crystal  system  theory  phonon thermal conductivity [W/m-K]  isotopically pure lattice thermal conductivity [W/m-K]  lattice thermal conductivity κL for 100 nm grains [W/m-K]  phonon thermal diffusivity Dph [mm²/s]  isochoric volumetric heat capacity [MJ/(m³ K)]  heat-capacity-weighted anharmonic phonon linewidth as a percentage of frequency
Ruddlesden–Popper Ba3Sn2O7  evaluated at temperature T = 600 K  r2SCAN meta-GGA  2.7  2.7  2.1  1.1  2.55  5.5